Calculated properties

Compound  Space group  Functional  Main component V_zz of the EFG tensor at Ba [×10²¹ V/m²]  Asymmetry parameter of the electric field gradient at Ba  Unsigned quadrupole coupling constant (QCC) of Ba [MHz]  Highest-frequency Ba NQR line [MHz]
BaCu2Sn2  P4/nmm, #129  r2SCAN  3.15  0.00  18.0  8.99